Crystal	Symmetry	System	Functional	Result
Eu2MgZnAl6	C222	-	PBEsol+SOC	electronic DOS in a window of about ±0.2 eV centered on the Fermi energy 0.899 states/eV per atom; maximum local spin moment 6.484 Bohr magnetons; magnitude of the largest atomic orbital magnetic moment 0.354 Bohr magnetons
L10 TiRh	-	biaxial ε∥ = +1%, (001) plane	r2SCAN meta-GGA	electronic DOS in a window of about ±0.2 eV centered on the Fermi energy 1.211 states/eV per atom; average electron speed at the Fermi level 3.601 10⁵ m/s; average in-plane normal stress (+ tensile, − compressive) 1.743 GPa
GaIn3N2Sb2	Pm	-	DFT-LDA	electronic DOS in a window of about ±0.2 eV centered on the Fermi energy 0.295 states/eV per atom
Ca3In4Al2	C2/m	-	GGA-PBEsol	electronic DOS in a window of about ±0.2 eV centered on the Fermi energy 0.443 states/eV per atom
Hf3Au	P4/mmm	-	r2SCAN meta-GGA	electronic DOS in a window of about ±0.2 eV centered on the Fermi energy 0.768 states/eV per atom; average electron speed at the Fermi level 2.771 10⁵ m/s
Ca2CoBiO6	C2/m	-	DFT-LDA	electronic DOS in a window of about ±0.2 eV centered on the Fermi energy 0.493 states/eV per atom
SrCd2Pt	Cmcm	-	r2SCAN+SOC	electronic DOS in a window of about ±0.2 eV centered on the Fermi energy 0.464 states/eV per atom
ScPtCuIn	F-43m	-	r2SCAN+SOC	electronic DOS in a window of about ±0.2 eV centered on the Fermi energy 0.471 states/eV per atom; average electron speed at the Fermi level 5.592 10⁵ m/s
GaSe	I4/mmm	-	HSE06 hybrid DFT	electronic DOS in a window of about ±0.2 eV centered on the Fermi energy 0.056 states/eV per atom
NbRu2Pt	P4/mmm	-	LAK	electronic DOS in a window of about ±0.2 eV centered on the Fermi energy 0.694 states/eV per atom; average electron speed at the Fermi level 4.976 10⁵ m/s
BaRu2Ga5	Immm	+1% biaxial strain in the (001) plane, other dimensions held	r2SCAN meta-GGA	electronic DOS in a window of about ±0.2 eV centered on the Fermi energy 0.449 states/eV per atom
anti-CdI2-type Ta2C	-	-	HSE06 hybrid DFT	electronic DOS in a window of about ±0.2 eV centered on the Fermi energy 0.186 states/eV per atom